Calculated properties

compound; symmetry; system; functional; remark; result
V2Se5; P2_1/m; -; HSE06+D3(BJ); -; calculated bandgap 0.00 eV
PtIn2GeO6; R3; uniaxial ε_[0001] = +3.6%, ε_⊥ = 0; HISS+SOC; doubtful: the cell isn't fully relaxed; calculated bandgap 1.12 eV
Zr8Ni; I4/mmm; -; MACE-MPA-0 (machine-learned potential); -; enthalpy of formation 0.00 eV per atom
Si5CSn4; R3m; under biaxial strain of -1% in the (11-20) plane; DFT (PBEsol); -; "DOS within ~0.2 eV of E_F 0.098 states/eV per atom; strain energy per atom 2.262 meV atom⁻¹; mean biaxial stress (tension positive) -1.510 GPa"
ordered Sn0.8Ge0.2Te; I4; -; HSE06 hybrid DFT; doubtful: it includes the strain energy of another functional's geometry; enthalpy of formation -0.21 eV per atom
Ni4BGe; P4/mmm; in the unit cell of Ni4BSi; HSE06 hybrid DFT; -; DOS within ~0.2 eV of E_F 0.166 states/eV per atom
NbRu7; Fm-3m; -; GFN1-xTB (tight binding); -; "isotropic aggregate V_P 5.895 km/s; polycrystalline shear wave velocity 3.506 km/s; Debye temperature Θ_D from the average sound velocity 475.8 K"
CdHg3Te4; I-42m; -; r2SCAN meta-GGA; -; volume 35.4 Å3/atom
TiCo2Al5; I4/mmm; -; vdW-DF-C09; -; enthalpy of formation -0.49 eV per atom
LaCu2Ga2; P4/nmm; -; PBEsol+U; -; calculated bandgap 0.00 eV
Cu2CdSiTe4; Ama2; +6.75% shear strain between [100] and [010]; PBEsol+D3(BJ); -; hole effective mass (harmonic mean over directions) 0.163 mₑ
In2CuSn; Fm-3m; at 4 GPa; r2SCAN meta-GGA; -; "unit-cell edge length a 6.996 angstrom; ρ 7.990 g/cm³; nearest-neighbor distance averaged over all atoms 3.029 angstrom; average distance from the In site to its 8 nearest neighbors 3.029 angstrom"
RuPtCu2Al2; Fmm2; in the unit cell of RuCoCu2Al2; vdW-DF; -; DOS within ~0.2 eV of E_F 0.746 states/eV per atom
SrSn2Te3; P-3m1; -; rVV10+SOC; -; enthalpy of formation -0.75 eV per atom
Cs3SeO4F; I4/mcm; -; r2SCAN meta-GGA; -; "unit-cell edge length a 8.118 angstrom; lattice parameter c 12.28 angstrom; ρ 4.601 g/cm³; nearest-neighbor distance averaged over all atoms 2.246 angstrom"
In6NSb2PAs2; Cm; +2.4% biaxial strain in the (001) plane; r2SCAN meta-GGA; -; volume 28.0 Å3/atom
Ga2SnI6; R3; -; SCAN+rVV10; -; enthalpy of formation -0.72 eV per atom
TiSnPtTe6; Cm; under biaxial strain of -3.6% in the (010) plane; rev-vdW-DF2; doubtful: two programs disagree under rev-vdW-DF2; strain energy per atom 15.02 meV atom⁻¹
Nb4CrCuB4; P4/m; -; OFR2; -; DOS within ~0.2 eV of E_F 0.242 states/eV per atom
ordered YAuSi0.25Ge0.75; Cm; +2.4% biaxial (010) strain at constant perpendicular cell length; DFT (PBEsol); -; "DOS within ~0.4 eV of E_F 0.390 states/eV per atom; strain energy per atom 15.45 meV atom⁻¹; mean biaxial stress (tension positive) 4.832 GPa"
Ba2Ca4TiO8; I4/mmm; -; rigid-ion Morse (force field); -; lowest zone-center optical phonon frequency (negative if imaginary) 74.39 cm^-1
MoCo2Cu; I4/mmm; -; MACE-MPA-0 (machine-learned potential); -; "c44 142.0 GPa; VRH Poisson's ratio 0.298; isotropic aggregate V_P 6.348 km/s; polycrystalline shear wave velocity 3.406 km/s; Debye temperature Θ_D from the average sound velocity 495.5 K"
NaLiPb2S3; Cm; -; DFT (PBEsol); -; "modulus of rigidity (Hill average) 15.05 GPa; Young's modulus (Voigt–Reuss–Hill average) 36.98 GPa; VRH Poisson's ratio 0.229; isotropic aggregate V_P 2.919 km/s; polycrystalline shear wave velocity 1.731 km/s"
MgPb4SSe4; I4/m; -; DFT-LDA; -; effective mass of electrons 0.20 mₑ